Computed values

Ba9Ta2(N3)N9 in P-1; r2SCAN meta-GGA; nearest neighbours (N–N) 1.18 Å; nearest neighbours (Ta–N) 1.93 Å; nearest neighbours (Ba–N) 2.52 Å
AgNi3(HPO4)2(PO4) in C2/c; r2SCAN+U; nearest neighbours (H–O) 1.05 Å; nearest neighbours (P–O) 1.53 Å; nearest neighbours (Ni–O) 2.04 Å; nearest neighbours (Ag–O) 2.37 Å